| crystal | symmetry | system | functional | remark | result |
|---|---|---|---|---|---|
| RuSi (ruthenium monosilicide) | Pm-3m, #221 | vacancy-assisted Sb migration, Sb on an Ru site next to an Ru vacancy, the lowest-energy complex having Sb shifted to Si's site, μ limits set by elemental references or spontaneous vacancies, other phases excluded | RPBE on r2SCAN geometries | the same calculation in r2SCAN missed its lab check; may not be converged with the cell's size; an upper bound; diffusion in real samples may be far faster | Ea for diffusion, equilibrium cv, Ru-rich 3.44 eV; Ea for diffusion, equilibrium cv, Si-rich 2.97 eV |
| F_O in amorphous In-Zn oxide (In:Zn = 1:5) | - | at an O site with original Zn–O bonds of 2.00 and 2.11 Å and In–O bonds of 2.15 and 2.21 Å | r2SCAN meta-GGA | a learned potential made the glass; not checked against measurements; one site in one model | Fermi level, counted upwards from the conduction band minimum, at which the ion takes two electrons and parts into a neutral O vacancy and a distant ion (charge +1) 0.90 eV |